DFT results

Pd2MgLu in #194 by r²SCAN -> width of the hyperbolic energy window 0.00 eV, CIELAB chroma 20, CIELAB L* 75, a* (+ red, − green) 13, CIELAB b* 15, lowest plasma energy Ep over electric-field directions 4.84 eV
Mg2AlB6 in P6/mmm by r²SCAN -> width of the hyperbolic energy window 0.00 eV, CIELAB chroma 4, CIELAB L* 70, a* (+ red, − green) 1, CIELAB b* 4, lowest plasma energy Ep over electric-field directions 5.75 eV
Ga2Y in #191 by r²SCAN -> width of the hyperbolic energy window 0.00 eV, CIELAB chroma 4, CIELAB L* 74, a* (+ red, − green) -2, CIELAB b* 4, lowest plasma energy Ep over electric-field directions 4.18 eV
InHgMg in #107 by r²SCAN -> width of the hyperbolic energy window 0.00 eV, CIELAB chroma 2, CIELAB L* 96, a* (+ red, − green) 0.00, CIELAB b* 2, lowest plasma energy Ep over electric-field directions 7.12 eV
TiHfCCl2 in #164 by r²SCAN+rVV10 -> width of the hyperbolic energy window 0.82 eV, CIELAB chroma 25, CIELAB L* 63, a* (+ red, − green) 13, CIELAB b* 21, lowest plasma energy Ep over electric-field directions 0.15 eV
BiPtMg in #216 by r²SCAN+rVV10 -> width of the hyperbolic energy window 0.00 eV, CIELAB chroma 10, CIELAB L* 64, a* (+ red, − green) 4, CIELAB b* -9, lowest plasma energy Ep over electric-field directions 5.92 eV
YNi2 in Fd-3m by r²SCAN -> width of the hyperbolic energy window 0.00 eV, CIELAB chroma 8, CIELAB L* 83, a* (+ red, − green) -1, CIELAB b* 8, lowest plasma energy Ep over electric-field directions 3.02 eV
thallium antimonide (TlSb) in #221 by r²SCAN+rVV10 -> width of the hyperbolic energy window 0.00 eV, CIELAB chroma 6, CIELAB L* 86, a* (+ red, − green) -1, CIELAB b* 6, lowest plasma energy Ep over electric-field directions 8.74 eV